We ran PBEsol on the (110) facet of rock-salt cadmium(II) selenide (4.0 Å thick film) and found that its calculated minimum vertical band gap is 0.834 eV. Experiment gives bulk CdSe (P63mc) a band gap of 1.7 eV (bulk).
When a P dopant on a Se site (P$_{Se}$) in a sheet of Ge$_2$S$_3$Se (1 of 6 replaced) is calculated with PBEsol, the lattice parameter along the a axis is 3.366 angstrom, the b-axis lattice constant is 5.998 angstrom, the distance between the outermost atomic planes is 3.167 angstrom, the average bond length at the dopant site (3 nearest neighbors) is 2.449 angstrom and the relative change in area per atom is -1.302 %.
When Sn substituting for Si (site 5 of 5) in Co4NiSi10 (space group R-3m) (10% Sn) is calculated with PBEsol, the N(E) within ~0.4 eV of E$_F$ is 0.304 states/eV per atom.
When Cu$_6$AsPS$_8$ (space group Pm) is calculated with PBE, the crystallographic density D$_x$ is 4.215 g cm⁻³, the mean distance to the closest neighbouring atom is 2.231 angstrom, the lattice parameter along the a axis is 6.151 angstrom, the b-axis lattice constant is 7.405 angstrom, the unit-cell edge length c is 6.432 angstrom and the conventional unit cell angle β is 90.01 deg.
When the (101) facet of dihafnium silicide (space group I4/mcm) (8.0 Å thick film) is calculated with LDA, the N(E) within ~0.2 eV of E$_F$ is 0.726 states/eV per atom.
When HfPtS$_2$Se$_2$ (space group Pm) is calculated with LDA, the calculated widest band gap in the vicinity of the Fermi level is 0.444 eV and the calculated HOMO-LUMO gap is 0.444 eV.
When the (100) surface of ZrTiCoSi2 (space group I-4m2) (3.8 Å film) is calculated with PET-OMat-S (machine-learned potential), the surface energy is 1.72 J m⁻².
When a neutral Ga-on-As antisite (Ga$_{As}$) in Ga$_3$AsBi$_2$ (space group Cm) (cell size N$_{atoms}$ = 30) is calculated with LDA, the N(E) within ~0.4 eV of E$_F$ is 0.202 states/eV per atom.
When the (100) surface of Sr2LaTaAs4 (space group C2/m) (14.3 Å film) is calculated with r²SCAN (remark: doubtful), the N(E) within ~0.2 eV of E$_F$ is 0.253 states/eV per atom.
We ran r²SCAN on a neutral Ta vacancy in Ba2BiTaO6 (space group R-3) (40-atom cell) (remark: doubtful: the moment doesn't fit the electron count, so bands are partly filled on this k-mesh) and found that its net magnetic moment of the simulation cell (spin only) is 0.750 Bohr magnetons and its highest spin magnetic moment among all atomic sites is 0.087 Bohr magnetons.
We ran PET-MAD-S 1.6 (machine-learned potential) on IrRh2Sn (space group I4/mmm) and found that its lowest zone-centre optic mode frequency (negative when imaginary) is 113.5 cm⁻¹.
When the (110) facet of Hf$_2$Ta$_3$C$_5$ (space group I4/mmm) (6.8 Å thick film) is calculated with PBE, the mean distance to the closest neighbouring atom is 2.197 angstrom, the slab thickness between the outermost nuclei is 4.698 angstrom and the shortest interatomic distance d$_{min}$ is 2.074 angstrom.
When the (110) facet of RuNiCu (space group I4mm) (5.5 Å thick film) is calculated with PBE, the N(E) within ~0.2 eV of E$_F$ is 1.547 states/eV per atom.
We ran PBE on a neutral Nb-site vacancy (V$_{Nb}$) in schiavinatoite (BNbO$_4$) (cell size N$_{atoms}$ = 36) and found that its average outward displacement of the defect's nearest neighbors is 0.103 angstrom and its largest displacement of a host atom is 0.112 angstrom.
When the (10-10) facet of cadmium(II) sulfide (space group P6$_3$/mmc) (13.2 Å thick film) is calculated with PET-OMAD-S+D3(BJ) (machine-learned potential), the surface energy is 0.86 J m⁻².
We ran r²SCAN+rVV10 on the (001) surface of TaW2Mo (space group C2/c) (6.8 Å film) and found that its WF is 4.84 eV.